Simulation summary

crystal	case	theory	remark	result
amorphous InZnO_x (In/Zn = 5/1)	O atom (bonded to 3 In and 1 Zn; 3.21 Å from the defect) at an O vacancy holding one H (charge +1; as H on metal; the missing O was bonded to 4 In and 1 Zn; nearest metals Zn at 1.9 Å, In at 2.4 Å, In at 2.6 Å, In at 2.8 Å and In at 2.8 Å)	DFT (r2SCAN)	not checked against measurements; a learned potential made the glass; without the cell's charged background, about 0.2 eV higher per unit of positive charge; with the core hole its sign may differ	initial-state O 1s binding-energy shift (relative to its element's mean in the defect-free film) 0.44 eV; initial-state O 1s binding-energy shift (relative to the same atom without the defect) 0.08 eV
a-InGaZnO$_{4}$ (cooling rate 3 K/ps)	O atom (bonded to 2 Ga and 2 Zn; 3.43 Å from the defect) at an O vacancy (charge 0; the missing O was bonded to 2 In and 1 Ga; nearest metals Ga at 1.5 Å, In at 1.8 Å, In at 2.4 Å, Zn at 3.2 Å and Zn at 3.2 Å)	DFT (r2SCAN)	not checked against measurements; a learned potential made the glass; with the core hole its sign may differ	initial-state O 1s binding-energy shift (relative to its element's mean in the defect-free film) 0.62 eV; initial-state O 1s binding-energy shift (relative to the same atom without the defect) 0.03 eV
a-In–Ga–Zn–O with cation ratio In:Ga:Zn = 1:1:2	O atom (bonded to 1 In and 2 Zn; 3.97 Å from the defect) at interstitial H (charge +1; as a hydroxyl; nearest metals Zn at 2.4 Å, Zn at 2.6 Å, Zn at 2.9 Å, In at 2.9 Å and In at 3.4 Å)	DFT (r2SCAN)	not checked against measurements; a learned potential made the glass; without the cell's charged background, about 0.2 eV higher per unit of positive charge; with the core hole its sign may differ	initial-state O 1s binding-energy shift (relative to its element's mean in the defect-free film) -0.32 eV; initial-state O 1s binding-energy shift (relative to the same atom without the defect) 0.06 eV
amorphous InGaO_x (In/Ga = 1/5)	O atom (bonded to 3 Ga; 2.75 Å from the defect) at interstitial H (charge -1; as H on metal; nearest metals Ga at 1.6 Å, Ga at 2.6 Å, Ga at 3.1 Å, Ga at 3.2 Å and Ga at 3.3 Å)	DFT (r2SCAN)	not checked against measurements; a learned potential made the glass; usually not the lowest form at this charge; without the cell's charged background, about 0.2 eV higher per unit of positive charge; with the core hole its sign may differ	initial-state O 1s binding-energy shift (relative to its element's mean in the defect-free film) 0.25 eV; initial-state O 1s binding-energy shift (relative to the same atom without the defect) -0.50 eV
a-In–Ga–Zn–O with cation ratio In:Ga:Zn = 3:1:2	O atom (neighbours Zn at 1.97 Å (which has 4 O), Zn at 1.99 Å (5 O), Zn at 2.00 Å (4 O), Ga at 2.04 Å (5 O)), defect-free, quenched sample 2	DFT (r2SCAN)	not checked against measurements; a learned potential made the glass	initial-state O 1s binding-energy shift (relative to its element's mean in the defect-free film) -0.68 eV
non-crystalline In$_{2}$O$_{3}$	O atom (bonded to 4 In; to 3 In without the defect; 3.41 Å from the defect) at interstitial H (charge +1; as a hydroxyl; nearest metals In at 2.6 Å, In at 2.8 Å, In at 2.9 Å, In at 3.2 Å and In at 3.3 Å)	DFT (r2SCAN)	not checked against measurements; a learned potential made the glass; without the cell's charged background, about 0.2 eV higher per unit of positive charge; with the core hole its sign may differ	initial-state O 1s binding-energy shift (relative to its element's mean in the defect-free film) 0.30 eV; initial-state O 1s binding-energy shift (relative to the same atom without the defect) 0.19 eV
amorphous Ga-Zn oxide (Ga:Zn = 2:1)	O atom (bonded to 2 Ga and 1 Zn; 2.88 Å from the defect) at an O vacancy (charge 0; the missing O was bonded to 3 Ga; nearest metals Ga at 1.4 Å, Ga at 1.6 Å, Ga at 2.3 Å, Zn at 3.2 Å and Ga at 3.3 Å)	DFT (r2SCAN)	not checked against measurements; a learned potential made the glass; with the core hole its sign may differ	initial-state O 1s binding-energy shift (relative to its element's mean in the defect-free film) -0.23 eV; initial-state O 1s binding-energy shift (relative to the same atom without the defect) -0.32 eV
amorphous InGaO_x (In/Ga = 1/1)	O atom (bonded to 2 In and 1 Ga; 3.77 Å from the defect) at an O vacancy (charge 0; the missing O was bonded to 1 In and 2 Ga; nearest metals Ga at 1.6 Å, In at 2.2 Å, Ga at 3.1 Å, Ga at 3.7 Å and In at 3.8 Å)	DFT (r2SCAN)	not checked against measurements; a learned potential made the glass; with the core hole its sign may differ	initial-state O 1s binding-energy shift (relative to its element's mean in the defect-free film) 0.16 eV; initial-state O 1s binding-energy shift (relative to the same atom without the defect) -0.02 eV